DFT results

formula  symmetry  case  theory  density of states within about 0.2 eV of the Fermi level [states/eV per atom]
Pt3TeS3Se2  P3m1  -2% biaxial strain in the (0001) plane  DFT-LDA  0.179
tetragonal Al8Hf  I4/mmm  -  LDA+SOC  0.464